First-principles data

We ran PBE on CdHg2S3 in P3m1 (remark: doubtful) and found that its c13 is 35.04 GPa and its c33 is 83.39 GPa.
When BSbO4 in I41/amd is calculated with PBEsol, the c13 is 161.0 GPa, the c33 is 576.6 GPa, the c44 is 130.4 GPa, the ν (Hill average) is 0.263, the polycrystalline P-wave velocity is 8.027 km/s and the transverse sound velocity v_t of the polycrystalline aggregate is 4.552 km/s.
We ran PBE on CuZnO2 in R3m and found that its c13 is 105.0 GPa, its c33 is 178.7 GPa, its c44 is 20.99 GPa, its ν (Hill average) is 0.413, its polycrystalline P-wave velocity is 5.573 km/s and its transverse sound velocity v_t of the polycrystalline aggregate is 2.146 km/s.
When Cd2Zn2S3Se in P3m1 is calculated with PBEsol, the c13 is 45.06 GPa, the c33 is 124.7 GPa and the c44 is 16.13 GPa.
When BaSrH4 in P4/mmm is calculated with PBEsol, the c13 is 21.05 GPa, the c33 is 63.28 GPa, the c44 is 22.11 GPa, the ν (Hill average) is 0.242, the polycrystalline P-wave velocity is 4.232 km/s and the transverse sound velocity v_t of the polycrystalline aggregate is 2.470 km/s.
When PbSnI4 in R-3m is calculated with LDA, the c13 is 14.95 GPa, the c33 is 29.44 GPa, the c44 is 10.49 GPa and the ν (Hill average) is 0.309.
When ScSbSe2Te in R3m is calculated with PBE+D3(BJ), the c13 is 19.15 GPa, the c33 is 52.73 GPa, the c44 is 19.95 GPa and the ν (Hill average) is 0.252.
We ran PBEsol on SnSi5C6 in P31m and found that its c13 is 60.44 GPa, its c33 is 497.5 GPa, its c44 is 132.3 GPa, its ν (Hill average) is 0.188, its Vickers hardness predicted by an empirical model is 24.44 GPa and its polycrystalline P-wave velocity is 10.12 km/s.
When PbTiCl6 in R3 is calculated with PBE+D3(BJ), the c13 is 6.88 GPa, the c33 is 20.52 GPa, the c44 is 7.42 GPa and the ν (Hill average) is 0.321.
When BAl3P2As2 in P3m1 is calculated with PBEsol, the c13 is 44.48 GPa, the c33 is 207.1 GPa, the c44 is 36.82 GPa, the ν (Hill average) is 0.270, the Vickers hardness predicted by an empirical model is 7.164 GPa and the polycrystalline P-wave velocity is 6.806 km/s.
When Al3PAs2 in P3m1 is calculated with PBEsol, the c13 is 40.66 GPa, the c33 is 149.1 GPa, the c44 is 36.55 GPa, the ν (Hill average) is 0.271, the Vickers hardness predicted by an empirical model is 6.274 GPa and the polycrystalline P-wave velocity is 6.339 km/s.
When AlInGa2O6 in P-3m1 is calculated with PBEsol, the c13 is 125.4 GPa, the c33 is 309.4 GPa, the c44 is 98.76 GPa, the ν (Hill average) is 0.329, the polycrystalline P-wave velocity is 7.148 km/s and the transverse sound velocity v_t of the polycrystalline aggregate is 3.612 km/s.
We ran r2SCAN+D3(BJ) on La2ReO5 in P4/n and found that its c13 is 89.59 GPa, its c33 is 163.8 GPa, its c44 is 59.75 GPa, its ν (Hill average) is 0.309, its polycrystalline P-wave velocity is 5.242 km/s and its transverse sound velocity v_t of the polycrystalline aggregate is 2.756 km/s.
When Y3In2N5 in R-3m is calculated with PBE, the c13 is 80.51 GPa, the c33 is 291.5 GPa, the c44 is 66.62 GPa, the ν (Hill average) is 0.278, the polycrystalline P-wave velocity is 6.300 km/s and the transverse sound velocity v_t of the polycrystalline aggregate is 3.491 km/s.
When AlGaAs2 in P4/mmm is calculated with PBEsol, the c13 is 48.74 GPa, the c33 is 159.3 GPa, the c44 is 8.57 GPa and the ν (Hill average) is 0.380.
We ran LDA on InBSb2 in R3m and found that its c13 is 47.29 GPa, its c33 is 136.5 GPa, its c44 is 24.91 GPa, its ν (Hill average) is 0.322, its Vickers hardness predicted by an empirical model is 3.557 GPa and its polycrystalline P-wave velocity is 3.830 km/s.